crystal	symmetry	case	functional	result
orthorhombic NiLi2O2	-	neutral O vacancy (V_O), 45-atom cell	PBE0	calculated widest gap near the Fermi level 3.631 eV; calculated gap between filled and empty levels 3.631 eV
SnGeBi4Se8	Cm	-	r2SCAN+D3(BJ)	formation energy -0.38 eV per atom